Calculations on calcium and silicon co-doped zinc blende AlN, 4.17 at.% Ca and 4.17 at.% Si on the cation sublattice (fully relaxed, single Al44Ca2Si2N48 SQS) with DFT-LDA (remark: not checked against measurements) yield a ΔE vs. wurtzite (B4) of 59.6 meV per formula unit. With r2SCAN+rVV10, we obtain for zinc blende GaN with Dy on 33.3% of the cation sites (stress-free, one quasi-random Ga32Dy16N48 cell) (remark: not checked against measurements) a ΔE vs. wurtzite (B4) of 67.1 meV per formula unit. Calculations on In-doped zinc-blende AlN (16.7% of cations replaced) (fully relaxed, single Al40In8N48 SQS) with DFT-LDA (remark: not checked against measurements) yield a ΔE vs. wurtzite (B4) of -13.8 meV per formula unit. With r2SCAN+rVV10, we obtain for layered hexagonal (held flat) Ga0.75Sc0.25N with Y on 8.33% of the cation sites (stress-free, one quasi-random Ga32Sc12Y4N48 cell) (remark: not checked against measurements) a ΔE vs. wurtzite (B4) of 219.5 meV per formula unit. With r²SCAN, we obtain for calcium and titanium co-doped zinc blende GaN, 25 at.% Ca and 25 at.% Ti on the cation sublattice (fully relaxed, single Ga24Ca12Ti12N48 SQS) (remark: not checked against measurements) a ΔE vs. wurtzite (B4) of 113.8 meV per formula unit. With r2SCAN+rVV10, we obtain for layered hexagonal GaN co-doped with 25 cat% Zn and 25 cat% Zr, held flat (fully relaxed, single Ga24Zn12Zr12N48 SQS) (remark: not checked against measurements) a ΔE vs. wurtzite (B4) of 191.5 meV per formula unit. With DFT-LDA, we obtain for Mg+Zr co-substituted rocksalt AlN (cation-site fractions: 16.7% Mg, 16.7% Zr) (fully relaxed, single Al32Mg8Zr8N48 SQS) (remark: the same calculation in r2SCAN+rVV10 missed its lab check) a ΔE vs. wurtzite (B4) of 43.8 meV per formula unit. With r2SCAN+rVV10, we obtain for In-doped zinc-blende Al0.75Sc0.25N (12.5% of cations replaced) (fully relaxed, single Al30Sc12In6N48 SQS) (remark: not checked against measurements) a ΔE vs. wurtzite (B4) of 85.2 meV per formula unit. With r²SCAN, we obtain for layered hexagonal (held flat) AlN with B on 2.08% of the cation sites (stress-free, one quasi-random Al47BN48 cell) (remark: not checked against measurements) a ΔE vs. wurtzite (B4) of 246.2 meV per formula unit. With GGA-PBEsol, we obtain for layered hexagonal GaN co-doped with 12.5 cat% Zn and 12.5 cat% Hf, held flat (fully relaxed, single Ga36Zn6Hf6N48 SQS) (remark: not checked against measurements) a ΔE vs. wurtzite (B4) of 295.7 meV per formula unit. With r2SCAN+rVV10, we obtain for layered hexagonal Al0.67Sc0.33N doped with 2.08 cat% Gd, held flat (fully relaxed, single Al31Sc16GdN48 SQS) (remark: not checked against measurements) a ΔE vs. wurtzite (B4) of 82.6 meV per formula unit. With r2SCAN+rVV10, we obtain for zinc blende Al0.67Sc0.33N with Ca on 2.08% of the cation sites and Hf on 2.08% of the cation sites (stress-free, one quasi-random Al30Sc16HfCaN48 cell) (remark: not checked against measurements) a ΔE vs. wurtzite (B4) of 122.8 meV per formula unit. Calculations on La-substituted AlN in the rocksalt structure (La cation-site fraction 8.33%) (fully relaxed, single Al44La4N48 SQS) with HSE06 on r2SCAN+rVV10 geometries (remark: the same calculation in r2SCAN+rVV10 missed its lab check) yield a ΔE vs. wurtzite (B4) of 439.9 meV per formula unit. Calculations on calcium and tantalum co-doped zinc blende GaN, 16.7 at.% Ca and 8.33 at.% Ta on the cation sublattice (fully relaxed, single Ga36Ca8Ta4N48 SQS) with DFT-LDA (remark: not checked against measurements) yield a ΔE vs. wurtzite (B4) of 85.0 meV per formula unit. Calculations on rock salt AlN with Sc on 16.7% of the cation sites (stress-free, one quasi-random Al40Sc8N48 cell) with r²SCAN (remark: the same calculation in r2SCAN+rVV10 missed its lab check) yield a ΔE vs. wurtzite (B4) of 269.5 meV per formula unit. Calculations on layered hexagonal GaN co-doped with 12.5 cat% Zn and 12.5 cat% Ti, held flat (fully relaxed, single Ga36Zn6Ti6N48 SQS) with DFT-LDA (remark: not checked against measurements) yield a ΔE vs. wurtzite (B4) of 320.9 meV per formula unit. With r²SCAN, we obtain for layered hexagonal Al0.67Sc0.33N doped with 12.5 cat% La, held flat (fully relaxed, single Al26Sc16La6N48 SQS) (remark: not checked against measurements) a ΔE vs. wurtzite (B4) of 140.1 meV per formula unit. Calculations on layered hexagonal Al0.67Sc0.33N doped with 8.33 cat% B, held flat (fully relaxed, single Al28Sc16B4N48 SQS) with r2SCAN+rVV10 (remark: not checked against measurements) yield a ΔE vs. wurtzite (B4) of 138.0 meV per formula unit. With DFT-LDA, we obtain for rock salt Al0.75Sc0.25N with Lu on 4.17% of the cation sites (stress-free, one quasi-random Al34Sc12Lu2N48 cell) (remark: the same calculation in r2SCAN+rVV10 missed its lab check) a ΔE vs. wurtzite (B4) of 68.3 meV per formula unit. Calculations on layered hexagonal GaN co-doped with 33.3 cat% Zn and 16.7 cat% Nb, held flat (fully relaxed, single Ga24Zn16Nb8N48 SQS) with r²SCAN (remark: not checked against measurements) yield a ΔE vs. wurtzite (B4) of 220.4 meV per formula unit. With HSE06 on r2SCAN+rVV10 geometries, we obtain for zinc blende Al0.83Sc0.17N with Ga on 8.33% of the cation sites (stress-free, one quasi-random Al36Sc8Ga4N48 cell) (remark: not checked against measurements) a ΔE vs. wurtzite (B4) of 73.6 meV per formula unit. With r2SCAN+rVV10, we obtain for magnesium and silicon co-doped zinc blende AlN, 12.5 at.% Mg and 12.5 at.% Si on the cation sublattice (fully relaxed, single Al36Mg6Si6N48 SQS) (remark: not checked against measurements) a ΔE vs. wurtzite (B4) of 8.1 meV per formula unit. Calculations on Zn+Mo co-substituted rocksalt AlN (cation-site fractions: 12.5% Zn, 4.17% Mo) (fully relaxed, single Al40Zn6Mo2N48 SQS) with HSE06 on r2SCAN+rVV10 geometries (remark: the same calculation in r2SCAN+rVV10 missed its lab check) yield a ΔE vs. wurtzite (B4) of 307.0 meV per formula unit. Calculations on zinc-blende GaN doped with 6.25% Be on the cation sublattice and compensated by 2.08% vacancies on the N sublattice (fully relaxed, single Ga45Be3N47 SQS) with GGA-PBEsol (remark: not checked against measurements) yield a ΔE vs. wurtzite (B4) of -4.0 meV per formula unit. With HSE06 on r2SCAN+rVV10 geometries, we obtain for layered hexagonal Al0.75Sc0.25N doped with 16.7 cat% Ga, held flat (fully relaxed, single Al28Sc12Ga8N48 SQS) (remark: not checked against measurements) a ΔE vs. wurtzite (B4) of 166.0 meV per formula unit. With GGA-PBEsol, we obtain for Ca-doped zinc-blende ZnO (50% of cations replaced) (fully relaxed, single Zn24Ca24O48 SQS) (remark: not checked against measurements) a ΔE vs. wurtzite (B4) of 67.8 meV per formula unit. Calculations on layered hexagonal AlN co-doped with 16.7 cat% Mg and 16.7 cat% Ti, held flat (fully relaxed, single Al32Mg8Ti8N48 SQS) with r2SCAN+rVV10 (remark: not checked against measurements) yield a ΔE vs. wurtzite (B4) of 72.9 meV per formula unit. With HSE06 on r2SCAN+rVV10 geometries, we obtain for (Zn, O)-codoped GaN in the layered hexagonal structure (buckling fixed at zero, 8.33% cation and 8.33% anion substitution, respectively) (fully relaxed, single Ga44Zn4N44O4 SQS) (remark: not checked against measurements) a ΔE vs. wurtzite (B4) of 442.6 meV per formula unit. With r²SCAN, we obtain for rock salt Al0.75Sc0.25N with Ca on 4.17% of the cation sites and Zr on 4.17% of the cation sites (stress-free, one quasi-random Al32Sc12Zr2Ca2N48 cell) (remark: the same calculation in r2SCAN+rVV10 missed its lab check) a ΔE vs. wurtzite (B4) of 192.4 meV per formula unit. With r²SCAN, we obtain for Lu-substituted GaN in the rocksalt structure (Lu cation-site fraction 8.33%) (fully relaxed, single Ga44Lu4N48 SQS) (remark: the same calculation in r2SCAN+rVV10 missed its lab check) a ΔE vs. wurtzite (B4) of 803.2 meV per formula unit. Calculations on Mg-doped zinc-blende ZnO (66.7% of cations replaced) (fully relaxed, single Mg32Zn16O48 SQS) with HSE06 on r2SCAN+rVV10 geometries (remark: not checked against measurements) yield a ΔE vs. wurtzite (B4) of 49.9 meV per formula unit. Calculations on layered hexagonal AlN doped with 8.33 cat% Dy, held flat (fully relaxed, single Al44Dy4N48 SQS) with GGA-PBEsol (remark: not checked against measurements) yield a ΔE vs. wurtzite (B4) of 182.4 meV per formula unit.